Computed values

Within DD-PBE0 on HSE06 geometries, the Si-H pair (Si_{Hf}–H_{i}) in ordered Hf0.5Zr0.5O2 (Pc) (polar orthorhombic phase, Hf and Zr in alternate (001) planes, charge 0, spin 1/2, about C1 symmetry, nucleus: Zr with 7 O at 2.09 to 2.31 Å, 3.3 Å from the atom with the most spin) (remark: this charge is never the stable one; the isotropic part is numerically unsure by about 3 MHz; the isotropic part lacks core polarization) is found to have a ⁹¹Zr Fermi contact term A_iso of -5.22 MHz.